Simulation summary

compound, symmetry, system, functional, softest optical mode frequency at q = 0 (negative if unstable) [cm-1], ⟨ε∞⟩, isotropically averaged refractive index n(λ → ∞), signed birefringence (nε − nω)
Hf1 Pt1 Si1, "F-43m, No. 216", on the lattice of TiPtSi, DFT-PBEsol, 221.0, 14.54, 3.813, 0.000